Calculated properties

hexagonal CsSr2AsCl2 (P-6m2), Sr_{Cs}[0], 24-atom cell, from the pure elements
functional: MACE-MPA-0 (machine-learned potential)
formation energy E_f: 0.8 eV

orthorhombic Zr2CSi (Pmc21), C_{Si}[0], 32-atom cell, from the pure elements
functional: r2SCAN+SOC
remark: doubtful: it includes the strain energy of another functional's geometry
formation energy E_f: 0.6 eV

hexagonal MoN (molybdenum mononitride) (P63/mmc), O_{i}[0], 32-atom cell, N-rich
functional: GGA-PBE
formation energy E_f: 2.7 eV

trigonal Ge2Si (P3m1), O_{i}[0], 36-atom cell, Si-rich
functional: GGA-PBE
formation energy E_f: -2.0 eV

beta-silver telluride (P21/c), Cu_{i}[0], 24-atom cell, Te-rich
functional: SevenNet-0 (machine-learned potential)
formation energy E_f: 0.4 eV

orthorhombic Ti2TaNbB8 (Pmmm), H_{i}[0], 24-atom cell, from the pure elements
functional: PET-OMAD-S (machine-learned potential)
formation energy E_f: 1.4 eV

rhombohedral SrHfSb2 (R-3m), V_{Sb}[0], 28-atom cell, from the pure elements
functional: r2SCAN meta-GGA
formation energy E_f: 3.3 eV

rhombohedral RuCuAl4 (R-3m), Ru_{Cu}[0], 24-atom cell, from the pure elements
functional: PET-MAD-S 1.6 (machine-learned potential)
formation energy E_f: -0.3 eV

trigonal Hf2ZrSe6 (P-3m1), V_{Se}[0] (site 1 of 3), 36-atom cell, from the pure elements
functional: PBE+D3(BJ)
formation energy E_f: 3.9 eV

rhombohedral Co3PdSi4 (R3), Co_{Pd}[0], 32-atom cell, from the pure elements
functional: GGA-PBEsol
formation energy E_f: -1.0 eV

tetragonal Al3In (I4/mmm), V_{In}[0], 36-atom cell, In-rich
functional: GGA-PBEsol
remark: doubtful: it includes the strain energy of another functional's geometry
formation energy E_f: 0.6 eV

half-Heusler TaRuSb, Ta_{Sb}[0], 24-atom cell, from the pure elements
functional: GGA-PBEsol
formation energy E_f: 2.3 eV

hexagonal MoSeTe (P-6m2), Te_{i}[0], 24-atom cell, from the pure elements
functional: rev-vdW-DF2
remark: doubtful: it includes the strain energy of another functional's geometry
formation energy E_f: 5.1 eV

AuSn2Sb2 (P-1), neutral Au-on-Sb antisite, 30-atom cell, from the pure elements
functional: r2SCAN+D3(BJ)
remark: doubtful: it includes the strain energy of another functional's geometry
formation energy E_f: -0.4 eV

orthorhombic LiAuS (Fddd), Li_{i}[0], 24-atom cell, from the pure elements
functional: PET-OMat-S (machine-learned potential)
formation energy E_f: -0.5 eV

hexagonal WMo3N4 (P-6m2), V_{N}[0] (next to 6 Mo), 32-atom cell, from the pure elements
functional: r2SCAN meta-GGA
formation energy E_f: 1.7 eV

orthorhombic Pt4GeSi3 (Pmn21), V_{Pt}[0] (site 3 of 3), 32-atom cell, from the pure elements
functional: DFT-LDA
remark: doubtful: it includes the strain energy of another functional's geometry
formation energy E_f: 1.8 eV

orthorhombic SrCu2O3 (Cmmm), V_{Sr}[0], 36-atom cell, from the pure elements
functional: SevenNet-l3i5 (machine-learned potential)
formation energy E_f: 5.8 eV

LiLaIn6 (P4/mmm), neutral In vacancy (next to 8 In and 4 La), 32-atom cell, from the pure elements
functional: GGA-PBEsol
formation energy E_f: 0.9 eV

2H-silicon, V_{Si}[0], 36-atom cell, from the pure elements
functional: GFN1-xTB (tight binding)
formation energy E_f: 2.7 eV
experiment: Si (Fd-3m): vacancy formation energy = 3.6 eV (error 0.5 eV)

monoclinic InGaAl2O6 (Cm), V_{Al}[0] (4-fold site), 30-atom cell, from the pure elements
functional: GGA-PBE
remark: doubtful: it includes the strain energy of another functional's geometry
formation energy E_f: 11.6 eV

In3GaN4 (P63mc), neutral In-on-Ga antisite, 32-atom cell, from the pure elements
functional: DFT-LDA
formation energy E_f: 1.3 eV

NbWS2Se2, neutral Se vacancy (next to 2 Nb and 1 W) in a sheet, 36-atom cell, from the pure elements
functional: MACE-MPA-0 (machine-learned potential)
formation energy E_f: 2.2 eV

Ga4SeS3 (P3m1), neutral Ga interstitial, 32-atom cell, from the pure elements
functional: PET-OMat-S+D3(BJ) (machine-learned potential)
formation energy E_f: 1.2 eV